[r²SCAN + SOC] tetragonal ordered In0.5Ga0.5Sb in I-42d: valence-band spin splitting Δ_v = 0.00 meV, coefficient α of the SOC-induced valence-band spin splitting = 0.06 eV Å, conduction band spin-splitting energy = 0.00 meV, SOC-induced spin-splitting parameter α (conduction band) = 0.07 eV Å
[r²SCAN shifted to the HSE06 gap + SOC] hexagonal Na3Sr3Bi2P in P-62m: calculated absorption threshold measured from the band-gap energy = 0.28 eV, photon energy hν at the 10 per micron onset of direct absorption = 1.82 eV, 589 nm absorption coefficient due to k-conserving transitions = 18 per μm, ideal PCE at 0.5 μm absorber thickness (direct transitions only) = 23.9 %
[r²SCAN] tetragonal Ti5NbBi2 in P-4m2: mean Ti Bader volume = 14.2 Å3, mean Nb Bader volume = 21.8 Å3, mean Bi Bader volume = 29.0 Å3
[r²SCAN] rhombohedral Y2NiAl6Si4 in R-3m: Fermi-level DOS projected onto Y 4d orbitals (per eV per Y atom) = 0.40, Fermi-level DOS projected onto Ni 3d orbitals (per eV per Ni atom) = 0.13, Fermi-level DOS projected onto Al 3p orbitals (per eV per Al atom) = 0.13, Fermi-level DOS projected onto Si 3p orbitals (per eV per Si atom) = 0.13